Simulation summary

Task: estimate the DFT (r2SCAN) result for Ge3Si5 [P3m1].
Answer: calculated bandgap 0.59 eV

Task: estimate the WC result for IrCuAl6 [P-6m2] (at 5 GPa).
Answer: calculated bandgap 0.00 eV